First-principles data

compound  symmetry  functional  result
HfMn3  P3m1  DFT (r2SCAN)  C11 202 GPa; C12 25.8 GPa; C13 20.6 GPa; C33 206 GPa; C44 74.3 GPa; C14 0.5 GPa
SrHfSiO5  C2/c  DFT (r2SCAN)  C44 33.5 GPa; C55 91.3 GPa; C66 58.4 GPa; C15 50.3 GPa; C25 5.6 GPa; C35 -20.2 GPa